Calculated properties

formula & case & theory & remark & result \\
\hline
scission of the Si-N bond of SiH(OH)$_{2}$-NHSiH$_{3}$ (a Si3N4 model cluster) by HF$_{2}$⁻ in aqueous solution & associative pathway, 3 additional explicit waters, etchant concentration 1 mol/L & LC-ωPBE-D3(BJ)/SMD//B3LYP-D4 & this method missed its lab check; ωB97M-V's Si-N barriers are far below those from measured etch rates & Gibbs free energy barrier at 25 °C (largest rise from the reactants or any preceding minimum) 58.3 kJ/mol; per-bond log10 TST rate (rate in s⁻¹) for 1 M etchant at T = 25 °C 2.6 \\
In–As bond cleavage in In(OH)$_{2}$(H$_{2}$O)-AsH$_{2}$ (a cluster model of InAs) by OH⁻ in aqueous solution & hydrolysis in 1 M etchant with 3 extra explicit solvent waters & ωB97M-V/C-PCM//B3LYP-D4 & this method missed its lab check; the metal has fewer neighbors than in many solids, so may react far more easily than its film; the metal may hold too few waters; ωB97M-V's barriers on metals are below measured ones & Gibbs free energy barrier at 25 °C (largest rise from the reactants or any preceding minimum) 110.3 kJ/mol; per-bond log10 TST rate (rate in s⁻¹) for 1 M etchant at T = 25 °C -6.5 \\
aqueous cleavage of the Si-N bond of Si(NH2)2(OH)-NHSiH3 (a cluster model of silicon nitride) by water (helped by NH4⁺) & associative pathway, 3 additional explicit waters, etchant concentration 1 mol/L & ωB97M-V/SMD//B3LYP-D4 & this method missed its lab check; ωB97M-V's Si-N barriers are far below those from measured etch rates & Gibbs free energy barrier at 25 °C (largest rise from the reactants or any preceding minimum) 43.6 kJ/mol; per-bond log10 TST rate (rate in s⁻¹) for 1 M etchant at T = 25 °C 5.2; log_10 of the per-bond second-order Eyring rate constant (M⁻¹ s⁻¹) at 25 °C in the dilute limit 5.2 \\
cleavage of the In–O bond by HCl in water for the In(OH)$_{2}$(H$_{2}$O)-OIn(OH)$_{2}$(H$_{2}$O) cluster model of In$_{2}$O$_{3}$ & pathway via initial coordination of the entering group to the metal, an alternative to the lowest one located, 3 additional explicit waters, preassembled etchant at 1 mol/L & ωB97M-V/C-PCM//B3LYP-D4 & this method missed its lab check; the metal has fewer neighbors than in many solids, so may react far more easily than its film; the metal may hold too few waters; ωB97M-V's barriers on metals are below measured ones; forms with a further bridge, which can be much lower, were left out & Gibbs free energy barrier at 25 °C (largest rise from the reactants or any preceding minimum) 52.1 kJ/mol \\
aqueous PO(OH)$_{2}$-OSi(OH)$_{3}$ + H2O reaction (P–O cleavage, cluster model of phosphosilicate glass) & 3 further explicit waters, in pure water, a second alternative to the lowest path found, dissociative path & PBE0-D3(BJ)/SMD//B3LYP-D4 & this method missed its lab check; rough, as a constrained structure stands in for a saddle & Gibbs free energy barrier at 25 °C (largest rise from the reactants or any preceding minimum) 158.0 kJ/mol \\
aqueous-phase Si–Si bond scission by water (aided by NH$_{3}$) in the Si(OH)$_{3}$-SiH$_{3}$ cluster model of Si & associative pathway, 3 additional explicit waters, etchant concentration 1 mol/L & LC-ωPBE-D3(BJ)/SMD//B3LYP-D4 & this method missed its lab check & Gibbs free energy barrier at 25 °C (largest rise from the reactants or any preceding minimum) 66.1 kJ/mol; per-bond log10 TST rate (rate in s⁻¹) for 1 M etchant at T = 25 °C 1.2 \\
acid hydrolysis of the Si–C bond in the low-k organosilicate cluster model Si(CH$_{3}$)$_{3}$-CH$_{3}$ by aqueous H$_{3}$O⁺ & dissociative reaction path, 1 M etchant, 3 added explicit waters & PBE0-D3(BJ)/SMD//B3LYP-D4 & this method missed its lab check; probably too high, as the hydronium must stay beside the bond & Gibbs free energy barrier at 25 °C (largest rise from the reactants or any preceding minimum) 149.9 kJ/mol; per-bond log10 TST rate (rate in s⁻¹) for 1 M etchant at T = 25 °C -13.5 \\
aqueous cleavage of the Si-As bond of SiH2(OH)-AsH2 (a cluster model of arsenic-doped silicon) by HF & associative pathway, 3 additional explicit waters, etchant concentration 1 mol/L & ωB97M-V/SMD//B3LYP-D4 & this method missed its lab check & Gibbs free energy barrier at 25 °C (largest rise from the reactants or any preceding minimum) 57.0 kJ/mol; per-bond log10 TST rate (rate in s⁻¹) for 1 M etchant at T = 25 °C 2.8; log_10 of the per-bond second-order Eyring rate constant (M⁻¹ s⁻¹) at 25 °C in the dilute limit 2.8 \\
Si–H bond cleavage in SiHF$_{2}$-H by F⁻ in aqueous solution & associative pathway, 3 additional explicit waters, etchant concentration 1 mol/L & LC-ωPBE-D3(BJ)/SMD//B3LYP-D4 & this method missed its lab check & Gibbs free energy barrier at 25 °C (largest rise from the reactants or any preceding minimum) 90.5 kJ/mol; per-bond log10 TST rate (rate in s⁻¹) for 1 M etchant at T = 25 °C -3.1 \\
the aqueous cleavage of the Zr-O bond of ZrF3-OZr(OH)3 (a cluster model of ZrO2) by OH⁻ & 3 further explicit waters, etchant at 1 mol/L, hydrolysis & r²SCAN-D4/SMD//B3LYP-D4 & this method missed its lab check; the metal has fewer neighbors than in many solids, so may react far more easily than its film; the metal may hold too few waters; ωB97M-V's barriers on metals are below measured ones; forms with a further bridge, which can be much lower, were left out & Gibbs free energy barrier at 25 °C (largest rise from the reactants or any preceding minimum) 58.4 kJ/mol; per-bond log10 TST rate (rate in s⁻¹) for 1 M etchant at T = 25 °C 2.6 \\
aqueous oxidation of the Si-Si bond of SiH3-SiH3 (a cluster model of silicon) by peracetic acid & microsolvated by 3 additional waters, 1 mol/L etchant, concerted oxidation & PBE0-D3(BJ)/SMD//B3LYP-D4 & this method missed its lab check & Gibbs free energy barrier at 25 °C (largest rise from the reactants or any preceding minimum) 103.9 kJ/mol; per-bond log10 TST rate (rate in s⁻¹) for 1 M etchant at T = 25 °C -5.4 \\
aqueous Si–N bond cleavage by F⁻ at a Si(OH)-NH corner site of the Si$_{4}$(NH)$_{6}$ cage model of silicon nitride (other corners H-terminated) & associative pathway, 3 additional explicit waters, etchant concentration 1 mol/L & r²SCAN-D4/SMD//B3LYP-D4 & this method missed its lab check; ωB97M-V's Si-N barriers are far below those from measured etch rates & Gibbs free energy barrier at 25 °C (largest rise from the reactants or any preceding minimum) 42.1 kJ/mol; per-bond log10 TST rate (rate in s⁻¹) for 1 M etchant at T = 25 °C 5.4 \\
the aqueous cleavage of the Al-Sb bond of Al(OH)2(H2O)-SbH2 (a cluster model of AlSb) by OH⁻ & 3 further explicit waters, etchant at 1 mol/L, hydrolysis & LC-ωPBE-D3(BJ)/SMD//B3LYP-D4 & this method missed its lab check; the metal has fewer neighbors than in many solids, so may react far more easily than its film; the metal may hold too few waters; ωB97M-V's barriers on metals are below measured ones & Gibbs free energy barrier at 25 °C (largest rise from the reactants or any preceding minimum) 9.9 kJ/mol; per-bond log10 TST rate (rate in s⁻¹) for 1 M etchant at T = 25 °C 11.1 \\
Ge-Ge bond cleavage in GeH$_{2}$(GeH$_{3}$)-GeH$_{3}$ (a cluster model of germanium) by OH⁻ in aqueous solution & adduct-free direct pathway, 1 M etchant, 3 added explicit waters & ωB97M-V/C-PCM//B3LYP-D4 & this method missed its lab check; ωB97M-V's barriers for Ge and SiGe are far above those from measured etch rates & Gibbs free energy barrier at 25 °C (largest rise from the reactants or any preceding minimum) 101.6 kJ/mol; per-bond log10 TST rate (rate in s⁻¹) for 1 M etchant at T = 25 °C -5.0 \\
Ge-Ge bond cleavage in GeH$_{2}$F-GeH$_{3}$ (a cluster model of germanium) by HF$_{2}$⁻ in aqueous solution & associative pathway, 3 additional explicit waters, etchant concentration 1 mol/L & ωB97M-V/SMD//B3LYP-D4 & this method missed its lab check; ωB97M-V's barriers for Ge and SiGe are far above those from measured etch rates & Gibbs free energy barrier at 25 °C (largest rise from the reactants or any preceding minimum) 130.2 kJ/mol; per-bond log10 TST rate (rate in s⁻¹) for 1 M etchant at T = 25 °C -10.0; log_10 of the per-bond second-order Eyring rate constant (M⁻¹ s⁻¹) at 25 °C in the dilute limit -10.0 \\
the aqueous cleavage of the Ge-Te bond of GeH2(OH)-TeGeH3 (a cluster model of GeTe) by acid hydrolysis with H3O⁺ & 3 further explicit waters, etchant at 1 mol/L, a second alternative to the lowest path found, direct path with no adduct & r²SCAN-D4/SMD//B3LYP-D4 & this method missed its lab check; the vibrations don't confirm a saddle; probably too high, as the hydronium must stay beside the bond & Gibbs free energy barrier at 25 °C (largest rise from the reactants or any preceding minimum) 103.9 kJ/mol \\
hydrolytic Si–N scission mediated by aqueous H$_{3}$PO$_{4}$ in a Si(OH)$_{3}$-NHSiH$_{3}$ cluster representing silicon nitride & associative pathway, 3 additional explicit waters, etchant concentration 1 mol/L & PBE0-D3(BJ)/SMD//B3LYP-D4 & this method missed its lab check; ωB97M-V's Si-N barriers are far below those from measured etch rates & Gibbs free energy barrier at 25 °C (largest rise from the reactants or any preceding minimum) 40.6 kJ/mol; per-bond log10 TST rate (rate in s⁻¹) for 1 M etchant at T = 25 °C 5.7 \\
aqueous cleavage of the Si-N bond of SiH2(NH2)-NHSiH3 (a cluster model of hydrogen-rich nitride or polysilazane) by F⁻ & 3 additional explicit water molecules, 1 M etchant, associative pathway, not the lowest path found & DLPNO-CCSD(T)/CBS//B3LYP-D4 plus ωB97M-V/SMD solvation & this method missed its lab check; rough, as a constrained structure stands in for a saddle; ωB97M-V's Si-N barriers are far below those from measured etch rates & Gibbs free energy barrier at 25 °C (largest rise from the reactants or any preceding minimum) 73.8 kJ/mol \\
aqueous cleavage of the Si-O bond of Si(OSiH3)2(OH)-OSiH3 (a cluster model of SiO2) by water (helped by acetic acid) & associative pathway, 3 additional explicit waters, etchant concentration 1 mol/L & ωB97M-V/SMD//B3LYP-D4 & this method missed its lab check & Gibbs free energy barrier at 25 °C (largest rise from the reactants or any preceding minimum) 85.9 kJ/mol; per-bond log10 TST rate (rate in s⁻¹) for 1 M etchant at T = 25 °C -2.3; log_10 of the per-bond second-order Eyring rate constant (M⁻¹ s⁻¹) at 25 °C in the dilute limit -2.3 \\
Ti–O bond cleavage in TiF$_{3}$-OTi(OH)$_{3}$ (a cluster model of TiO$_{2}$) by HF$_{2}$⁻ in aqueous solution & plus 3 explicit H2O, etchant conc. 1 M, route beginning with attachment of the incoming group to the metal & ωB97M-V/C-PCM//B3LYP-D4 & this method missed its lab check; the metal has fewer neighbors than in many solids, so may react far more easily than its film; the metal may hold too few waters; ωB97M-V's barriers on metals are below measured ones; forms with a further bridge, which can be much lower, were left out & Gibbs free energy barrier at 25 °C (largest rise from the reactants or any preceding minimum) 45.7 kJ/mol; per-bond log10 TST rate (rate in s⁻¹) for 1 M etchant at T = 25 °C 4.8 \\
OH⁻-induced Si–O bond scission in Si(OSiH$_{3}$)$_{2}$(CH$_{3}$)–OSiH$_{3}$ (low-k OSG cluster model) in aqueous solution & associative pathway, 3 additional explicit waters, etchant concentration 1 mol/L & ωB97M-V/C-PCM//B3LYP-D4 & this method missed its lab check & Gibbs free energy barrier at 25 °C (largest rise from the reactants or any preceding minimum) 54.4 kJ/mol; per-bond log10 TST rate (rate in s⁻¹) for 1 M etchant at T = 25 °C 3.3 \\
cleavage of the Si–O bond by NH$_{3}$ in water for the SiF$_{3}$-OSiH$_{3}$ cluster model of SiO$_{2}$ & 3 additional explicit water molecules, 1 M etchant, associative pathway, not the lowest path found & LC-ωPBE-D3(BJ)/SMD//B3LYP-D4 & this method missed its lab check; rough, as a constrained structure stands in for a saddle & Gibbs free energy barrier at 25 °C (largest rise from the reactants or any preceding minimum) 85.5 kJ/mol \\
the aqueous cleavage of the Sn-O bond of Sn(OH)3-OSn(OH)2CH3 (a cluster model of a tin-oxo resist) by H3PO4 & 3 further explicit waters, etchant at 1 mol/L, a path on which the metal first binds the new group & ωB97M-V/SMD//B3LYP-D4 & this method missed its lab check; rough, as its top isn't a saddle; the metal has fewer neighbors than in many solids, so may react far more easily than its film; the metal may hold too few waters; ωB97M-V's barriers on metals are below measured ones; forms with a further bridge, which can be much lower, were left out & Gibbs free energy barrier at 25 °C (largest rise from the reactants or any preceding minimum) 52.2 kJ/mol; per-bond log10 TST rate (rate in s⁻¹) for 1 M etchant at T = 25 °C 3.7 \\
cleavage of the Si-N bond in Si(OH)$_{3}$-NHSiH$_{3}$ (a Si3N4 model cluster) by aqueous F⁻ & 1 further explicit water, etchant at 1 mol/L, associative path & LC-ωPBE-D3(BJ)/SMD//B3LYP-D4 & this method missed its lab check; with so few waters the separated reactants lie too high, so the etchant seems too reactive; ωB97M-V's Si-N barriers are far below those from measured etch rates & Gibbs free energy barrier at 25 °C (largest rise from the reactants or any preceding minimum) 50.0 kJ/mol; per-bond log10 TST rate (rate in s⁻¹) for 1 M etchant at T = 25 °C 4.0 \\